DFT results

AgAu3Cu2Sn2 (space group Pm, No. 6) (under biaxial strain of +1.5% in the (001) plane) was studied in PBE, where its D(E) averaged from about 0.2 eV below to about 0.2 eV above E_F equals 0.318 states/eV per atom, its strain energy equals 2.174 meV per atom and its mean in-plane normal stress in the tension-positive convention equals 1.240 GPa.